Calculated properties

Q: What does PET-MAD-S 1.6 (machine-learned potential) give for rhombohedral In₄AlP₃Sb₂ [R3m]?
A: The shear modulus (Hill average) is 26.00 GPa, the Young's modulus (Hill average) is 67.56 GPa, the elastic constant C11 is 90.56 GPa, the elastic constant C12 is 37.56 GPa, the elastic constant C13 is 34.05 GPa and the elastic constant C33 is 113.5 GPa.

Task: estimate the GGA-PBEsol result for tetragonal YScN₂ [P4/mmm].
Answer: shear modulus (Hill average) 141.3 GPa, Young's modulus (Hill average) 338.4 GPa, elastic constant C11 372.8 GPa, elastic constant C12 93.77 GPa, elastic constant C13 90.86 GPa and elastic constant C33 381.2 GPa

Task: estimate the LDA result for h-tungsten trioxide [P6/mmm].
Answer: shear modulus (Hill average) 118.1 GPa, Young's modulus (Hill average) 294.9 GPa, elastic constant C11 402.7 GPa, elastic constant C12 97.58 GPa, elastic constant C13 37.06 GPa and elastic constant C33 625.4 GPa

Task: estimate the MACE-MPA-0 (machine-learned potential) result for Lu2GaAlO6 [R3].
Answer: shear modulus (Hill average) 76.77 GPa, Young's modulus (Hill average) 196.7 GPa, elastic constant C11 312.1 GPa, elastic constant C12 153.8 GPa, elastic constant C13 80.65 GPa and elastic constant C33 179.2 GPa

Task: estimate the PET-MAD-S 1.6 (machine-learned potential) result for orthorhombic HfZrNb₂N₄ [Pmm2].
Answer: shear modulus (Hill average) 177.8 GPa, Young's modulus (Hill average) 427.8 GPa, Poisson's ratio (Hill average) 0.203, longitudinal speed of sound in a polycrystal 7.090 km/s, transverse speed of sound in a polycrystal 4.329 km/s and elastic Debye temperature 636.3 K

Task: estimate the r2SCAN+rVV10 result for beta-H₂NiO₂ (started as C2/m).
Answer: shear modulus (Hill average) 47.84 GPa, Young's modulus (Hill average) 119.1 GPa, elastic constant C11 195.8 GPa, elastic constant C12 80.51 GPa, elastic constant C13 34.59 GPa and elastic constant C33 86.80 GPa

Q: What does MACE-MPA-0 (machine-learned potential) give for monoclinic AuB₃O₆ [C2]?
A: The shear modulus (Hill average) is 19.60 GPa and the Young's modulus (Hill average) is 53.64 GPa.

Q: What does MACE-MPA-0 (machine-learned potential) give for MnPdNi6 [P4/mmm]?
A: The shear modulus (Hill average) is 88.57 GPa, the Young's modulus (Hill average) is 229.0 GPa, the elastic constant C11 is 262.4 GPa, the elastic constant C12 is 148.7 GPa, the elastic constant C13 is 145.2 GPa and the elastic constant C33 is 252.2 GPa.

Task: estimate the PET-OMat-S (machine-learned potential) result for rhombohedral GdYPt₂Bi₂ [R3m].
Answer: shear modulus (Hill average) 41.14 GPa, Young's modulus (Hill average) 106.1 GPa, elastic constant C11 139.8 GPa, elastic constant C12 56.46 GPa, elastic constant C13 55.29 GPa and elastic constant C33 140.7 GPa

Q: What does PET-MAD-S 1.6 (machine-learned potential) give for monoclinic LiScN₂F₂ [P2₁/c]?
A: The shear modulus (Hill average) is 35.27 GPa and the Young's modulus (Hill average) is 87.77 GPa.

Task: estimate the GGA-PBEsol result for SiSn [P3m1].
Answer: shear modulus (Hill average) 35.92 GPa, Young's modulus (Hill average) 90.21 GPa, elastic constant C11 113.8 GPa, elastic constant C12 39.64 GPa, elastic constant C13 28.15 GPa and elastic constant C33 134.7 GPa

Q: What does MACE-MPA-0 (machine-learned potential) give for GaYN2 [P3m1]?
A: The shear modulus (Hill average) is 35.28 GPa, the Young's modulus (Hill average) is 94.30 GPa, the elastic constant C11 is 136.8 GPa, the elastic constant C12 is 70.26 GPa, the elastic constant C13 is 78.00 GPa and the elastic constant C33 is 139.6 GPa.

Q: What does PET-OMat-S (machine-learned potential) give for AgAuTe [Cmcm] (remark: doubtful: it relaxed to a cell whose proportions differ from the given one's by over 8%)?
A: The shear modulus (Hill average) is 13.34 GPa, the Young's modulus (Hill average) is 35.24 GPa, the Poisson's ratio (Hill average) is 0.321, the longitudinal speed of sound in a polycrystal is 2.434 km/s, the transverse speed of sound in a polycrystal is 1.251 km/s and the elastic Debye temperature is 137.2 K.

Task: estimate the Tersoff (force field) result for wurtzite Si₀.₅Ge₀.₅ [P6₃mc].
Answer: shear modulus (Hill average) 56.95 GPa, Young's modulus (Hill average) 140.1 GPa and energy relative to the I-4m2 structure 1.37 meV/atom

Q: What does PET-MAD-S 1.6 (machine-learned potential) give for tetragonal tungsten phosphide (WP) [I4₁md]?
A: The shear modulus (Hill average) is 112.4 GPa, the Young's modulus (Hill average) is 293.7 GPa, the elastic constant C11 is 412.4 GPa, the elastic constant C12 is 209.2 GPa, the elastic constant C13 is 179.7 GPa and the elastic constant C33 is 337.9 GPa.

Q: What does GGA-PBE give for wurtzite aluminum arsenide [P6₃mc]?
A: The shear modulus (Hill average) is 38.57 GPa, the Young's modulus (Hill average) is 97.15 GPa, the elastic constant C11 is 124.0 GPa, the elastic constant C12 is 45.07 GPa and the elastic constant C13 is 31.52 GPa.
In the lab, AlAs (F-43m) shows a shear modulus of 44 GPa and a Young's modulus of 116 GPa.

Task: estimate the GGA-PBE result for trigonal ordered In₀.₇₅Al₀.₂₅N [P3m1].
Answer: shear modulus (Hill average) 60.15 GPa, Young's modulus (Hill average) 157.0 GPa, elastic constant C11 215.2 GPa, elastic constant C12 95.63 GPa and elastic constant C13 83.26 GPa

Task: estimate the LDA result for hexagonal delafossite copper scandium oxide.
Answer: shear modulus (Hill average) 47.57 GPa, Young's modulus (Hill average) 130.0 GPa, elastic constant C11 232.7 GPa, elastic constant C12 79.77 GPa and elastic constant C13 121.9 GPa

Task: estimate the GGA-PBEsol result for B1 indium nitride.
Answer: shear modulus (Hill average) 104.8 GPa, Young's modulus (Hill average) 263.2 GPa, elastic constant C11 286.8 GPa, elastic constant C12 126.1 GPa, elastic constant C44 125.1 GPa and density of states within about 0.2 eV of the Fermi level 0.009 states/eV per atom

Task: estimate the PET-OMAD-S (machine-learned potential) result for Al4PAsSb2 [Cm].
Answer: shear modulus (Hill average) 32.63 GPa, Young's modulus (Hill average) 83.15 GPa, Poisson's ratio (Hill average) 0.274, Vickers hardness (empirical estimate) 4.928 GPa, longitudinal speed of sound in a polycrystal 5.261 km/s and transverse speed of sound in a polycrystal 2.936 km/s

Q: What does MACE-MPA-0 (machine-learned potential) give for CuGa2Al3O8 [P1] (remark: doubtful)?
A: The shear modulus (Hill average) is 60.92 GPa, the Young's modulus (Hill average) is 163.3 GPa, the Poisson's ratio (Hill average) is 0.340, the longitudinal speed of sound in a polycrystal is 7.299 km/s, the transverse speed of sound in a polycrystal is 3.591 km/s and the elastic Debye temperature is 551.0 K.

Task: estimate the PET-OMAD-S (machine-learned potential) result for cubic W₃Al [Pm-3n] (on the lattice of V3Al).
Answer: shear modulus (Hill average) 199.9 GPa, Young's modulus (Hill average) 519.0 GPa, elastic constant C11 804.0 GPa, elastic constant C12 241.6 GPa, elastic constant C44 158.6 GPa and Poisson's ratio (Hill average) 0.298

Task: estimate the PET-OMat-S (machine-learned potential) result for tetragonal Mn₃S₂Se [I-4m2] (remark: not the ground state).
Answer: shear modulus (Hill average) 18.60 GPa, Young's modulus (Hill average) 49.78 GPa, elastic constant C11 82.26 GPa, elastic constant C12 27.15 GPa, elastic constant C13 44.23 GPa and elastic constant C33 66.54 GPa

Task: estimate the GFN1-xTB (tight binding) result for trigonal In₅AlP₄As₂ [P3m1].
Answer: shear modulus (Hill average) 21.82 GPa, Young's modulus (Hill average) 58.77 GPa, elastic constant C11 94.76 GPa, elastic constant C12 50.81 GPa, elastic constant C13 41.26 GPa and elastic constant C33 119.3 GPa

Task: estimate the PBE+D3 result for rhombohedral magnesium germanium nitride (MgGeN₂) [R3m].
Answer: shear modulus (Hill average) 59.11 GPa, Young's modulus (Hill average) 152.0 GPa, elastic constant C11 215.8 GPa, elastic constant C12 82.47 GPa and elastic constant C13 46.99 GPa

Task: estimate the vdW-DF result for trigonal Hg₃S₂Te [P3m1].
Answer: shear modulus (Hill average) 9.46 GPa, Young's modulus (Hill average) 26.27 GPa, elastic constant C33 65.31 GPa, elastic constant C44 8.01 GPa, transverse speed of sound in a polycrystal 1.180 km/s and elastic Debye temperature 124.6 K

Q: What does LDA give for tetragonal YInN₂ [P4/mmm]?
A: The shear modulus (Hill average) is 112.0 GPa, the Young's modulus (Hill average) is 277.5 GPa, the elastic constant C11 is 337.1 GPa, the elastic constant C12 is 86.42 GPa, the elastic constant C13 is 104.9 GPa and the elastic constant C33 is 324.7 GPa.

Task: estimate the MACE-MPA-0 (machine-learned potential) result for cubic Al₃Ni [Pm-3m].
Answer: shear modulus (Hill average) 33.66 GPa, Young's modulus (Hill average) 92.14 GPa, elastic constant C11 181.3 GPa, elastic constant C12 84.68 GPa, elastic constant C44 26.35 GPa and Poisson's ratio (Hill average) 0.369
Experimentally, Al3Ni (Pnma) has a Young's modulus of 143 GPa.

Task: estimate the PET-OMAD-S (machine-learned potential) result for orthorhombic TaTi₂VSi₄ [Pmm2] (remark: doubtful: it relaxed to a cell whose proportions differ from the given one's by over 8%).
Answer: shear modulus (Hill average) 53.05 GPa and Young's modulus (Hill average) 142.4 GPa

Task: estimate the PET-OMat-S (machine-learned potential) result for Ti4ZnPbC2 [P-6m2].
Answer: shear modulus (Hill average) 71.13 GPa, Young's modulus (Hill average) 176.9 GPa, elastic constant C11 244.2 GPa, elastic constant C12 75.16 GPa, elastic constant C13 54.51 GPa and elastic constant C33 188.9 GPa

Q: What does PET-OMat-S (machine-learned potential) give for tetragonal BaEuV₂O₆ [P4/mmm]?
A: The shear modulus (Hill average) is 38.35 GPa, the Young's modulus (Hill average) is 106.4 GPa, the elastic constant C11 is 234.3 GPa, the elastic constant C12 is 89.18 GPa, the elastic constant C13 is 133.7 GPa and the elastic constant C33 is 236.2 GPa.

Q: What does PET-OMat-S (machine-learned potential) give for rhombohedral ZrAg [R-3m]?
A: The shear modulus (Hill average) is 17.72 GPa, the Young's modulus (Hill average) is 49.67 GPa, the energy relative to the P4/nmm structure is 200.7 meV/atom, the Poisson's ratio (Hill average) is 0.401, the longitudinal speed of sound in a polycrystal is 3.627 km/s and the transverse speed of sound in a polycrystal is 1.472 km/s.